Simulation summary

Compound & Symmetry & Method & Result \\
\hline
Ba2Pd6ZnGe & C2/m & DFT-r2SCAN & maximum ρλ over the transport axes 40.7 ×10⁻¹⁶ Ω m² \\
hexagonal SrCo₂Ga & P6₃/mmc & DFT-r2SCAN & absorption cross section per unit volume of a small sphere in water from 400 to 700 nm 22 μm²/μm³; absorption cross section per unit volume of a small sphere in water from 700 to 1350 nm 6.5 μm²/μm³ \\